| Formula | System | Method | Remark | Hirshfeld moment on Y [Bohr magnetons] | Total spin moment of the cell [Bohr magnetons] |
|---|---|---|---|---|---|
| one yttrium atom on a free-standing graphene sheet with a single carbon vacancy | adatom at its binding site | r²SCAN+rVV10 | the spin state depends on the k-mesh | 0.00 | 0 |
| Y single atom + V_S(top) + V_S(bottom), nearest pair, in free-standing 1T-SnS₂ monolayer | at the global energy minimum | r²SCAN+rVV10 | the spin state depends on the k-mesh | 0.03 | 1 |